First-principles data

DFT-PBEsol gives Mo3Cr4 (C2/m) (biaxially strained by +2.25% in the (001) plane, cell otherwise fixed) an electronic density of states near the Fermi level (within about 0.2 eV) of 0.787 states/eV per atom, a strain-induced change in total energy of 23.45 meV per atom and an average in-plane stress (σ_xx + σ_yy)/2 (tensile > 0) of 12.83 GPa.
DFT-PBEsol gives alpha-Pd3Nb an electronic density of states near the Fermi level (within about 0.2 eV) of 0.467 states/eV per atom and a mean Fermi velocity ⟨v_F⟩ of 4.585 10⁵ m/s.